HSE06 on r2SCAN+rVV10 geometries predicts that orthorhombic antipolar ZrO$_{2}$ (space group No. 61, Pbca) containing yttrium on 6.25% of its cation sites and charge-balancing oxygen vacancies on 1.56% of its O sites (clamped to the polar phase's (001) plane at -3% biaxial strain, in its own lowest orientation, one quasi-random Zr30Y2O63 cell) (remark: not checked against measurements) has a theoretical band gap (counting any defect levels) of 4.93 eV.
rev-vdW-DF2 predicts that the reaction hfac* → CHC(CF3)O* + CF3CO* on Rh(111) (hfac: hexafluoroacetylacetonate) has a C-C distance in the transition state (breaking bond) of 1.93 Å, a magnitude of the transition state's imaginary frequency (rigid slab) of 367 cm-1, a net Bader charge on the adsorbate in the transition state of -1.00 e and a zero-point correction to the forward barrier of -0.07 eV.
r²SCAN gives $\mathrm{V_{Mg}}$–$\mathrm{V_{O}}$ in periclase (MgO) (in its lowest form at each charge) (remark: not checked against measurements) a lowest principal value of the elastic dipole (positive if it expands the crystal) (charge -2, Fermi level at the valence band top) of 5.2 eV, a middle principal value of the elastic dipole (positive if it expands the crystal) (charge -2, Fermi level at the valence band top) of 6.9 eV and a highest principal value of the elastic dipole (positive if it expands the crystal) (charge -2, Fermi level at the valence band top) of 6.9 eV.
CCSD(T)//ωB97X-D3(BJ) gives the gas-phase dissociative ionization e⁻ + IrI(CO)2 → IrI(CO) + CO⁺ + 2 e⁻ (remark: not checked against measurements; includes a large, rough spin-orbit shift; a ground state's spin is unsure) a thermochemical threshold energy at 0 K of 16.56 eV.
r²SCAN predicts that vacancy-assisted Ru migration in ZrN [Fm$\bar{3}$m, No. 225] (on Zr's site, paired with a vacancy of Zr) has a Bader charge of Ru (in the lowest state) of 0.82 e, a magnetic moment of Ru (in the lowest state) of 0.0 μB, a relaxation volume (in the lowest state) of -7.2 Å³ and a shortest Ru-N distance (in the lowest state) of 2.20 Å.
r2SCAN+rVV10 predicts that MeNH2 adsorbed on bare Ge(100), with buckled dimers (p(2×2)) (coverage 0.78 per nm², intact) has a net Bader charge on the adsorbate of 0.14 e and a vacuum level shift on adsorption of -0.79 eV.
r2SCAN+rVV10 gives one Rh adatom on free-standing monolayer 1H-MoS$_{2}$ with one Mo replaced by Nb (where it lands) a Bader charge of Rh of 0.42 e, a Hirshfeld moment of Rh of 1.33 μB, a net spin moment of 2 μB, a shortest Rh-S distance of 2.31 Å and a shortest Rh-Nb distance of 2.83 Å.
PBE0-D3(BJ)/SMD//B3LYP-D4 gives Ge-H bond cleavage in Ge(GeH$_{3}$)$_{2}$(SiH$_{3}$)-H (SiGe cluster model) by aqueous OH⁻ (3 further explicit waters, etchant at 1 mol/L, direct path with no adduct) (remark: this method missed its lab check) a Gibbs energy of the reactant complex relative to the separated reactants (25 °C) of 31.4 kJ/mol, a Gibbs energy of the intermediate relative to the separated reactants (with the bond broken and a new group on the center, 25 °C) of 117.2 kJ/mol, a Gibbs energy of the second transition state relative to the separated reactants (H transfer, 25 °C) of 118.1 kJ/mol and a Gibbs energy of the product complex relative to the separated reactants (25 °C) of 29.5 kJ/mol.
r2SCAN+rVV10 gives initially bare W(110), after adsorbing 4.7 O per nm² (0.85 nm² cell) (remark: from a provisional projection) a mean O-W ICOHP (added O bonded to 3 W) of -4.14 eV and a mean O-W bond order ICOBI (added O bonded to 3 W) of 0.51.
r2SCAN+rVV10 on rescaled rev-vdW-DF2 geometries predicts that the MnP-type RhSi(011) slab in which one Rh atom 0.5 Å below the Si-terminated surface is replaced by Br (axes b < a < c, Br relaxes off the site) (remark: the same calculation in rev-vdW-DF2 missed its lab check on pure metals; metastable, as the impurity lies lower away from the site; reference state: a whole plane shifted sideways, so it may depend on the slab's size; reference state: metastable, as a structure with a displaced host atom lies lower) has a segregation energy (from the like site 3.3 Å deep, negative if this site is favored) of -4.21 eV.
rev-vdW-DF2//r2SCAN+rVV10 gives the etch step (*Si)2(*SiH)Si(OCH3) + H2O(g) → (*Si)2Si(OCH3)(OH) + *SiH2 (H2O breaking the Si-Si dimer bond) on Si(100)-(2×1), with one H on each dimer atom (1.18 nm² cell) (remark: r2SCAN+rVV10 missed its lab check on barriers) an activation barrier (from the adsorbed state) of 1.32 eV, a transition-state energy (relative to the separated reactants) of 0.99 eV and a reverse barrier of 1.90 eV.
r2SCAN-D4//rev-vdW-DF2 gives solid Mo(C15H22)(CO)3 (C15H22 has SMILES Cc1ccc2c(c1)C(C)(C)CCCC2C) (molecular crystal, space group P212121, 4 formula units per primitive cell, hypothetical packing copied from the Cr analogue) (remark: the same calculation in rev-vdW-DF2 missed its lab check on differences between like compounds) a static sublimation energy (no vibrations) of 118.1 kJ/mol, a sublimation enthalpy at 298 K (estimated as the static energy minus 2RT) of 113.2 kJ/mol and a D4 dispersion part of the static sublimation energy of 69.7 kJ/mol.